Calculations on the initial uptake of bis(cyclopentadienyl)ruthenium with no inhibitor on bare WC(0001), ending in W versus amorphous SiO2 with 4.1 OH per nm² (precursor pressure of 10 Pa) with transition-state theory on optB88-vdW//r²SCAN+rVV10 (no better than guessing on published processes) (remark: r2SCAN+rVV10 missed its lab check on sticking probabilities; first steps on ideal surfaces, not a film's selectivity; one patch of a glass that a learned potential made; the slab has a lower form; this approach missed its lab check on selectivity; uptake on WC(0001) may be too high) yield a base-10 logarithm of the WC(0001)-to-SiO2 uptake rate ratio at 150 °C of 14.4, a base-10 logarithm of the WC(0001)-to-SiO2 uptake rate ratio at 250 °C of 11.6 and a base-10 logarithm of the WC(0001)-to-SiO2 uptake rate ratio at 350 °C of 9.7.